Simulation summary

When acid hydrolysis of the Ge–N bond by aqueous H3O⁺ in the Ge(OH)3-NHGe(OH)3 cluster model of an oxidized germanium nitride surface (associative pathway, 3 additional explicit waters, etchant concentration 1 mol/L) is calculated with PBE0-D3(BJ)/SMD//B3LYP-D4 (remark: this method missed its lab check), the Gibbs energy of the reactant complex relative to the separated reactants (25 °C) is 9.2 kJ/mol, the Gibbs energy of the first transition state relative to the separated reactants (Ge-O forms, 25 °C) is 25.6 kJ/mol, the Gibbs energy of the intermediate relative to the separated reactants (adduct, 25 °C) is 12.4 kJ/mol, the Gibbs energy of the second transition state relative to the separated reactants (Ge-N breaks and H transfer, 25 °C) is 36.0 kJ/mol and the Gibbs energy of the product complex relative to the separated reactants (25 °C) is -28.1 kJ/mol.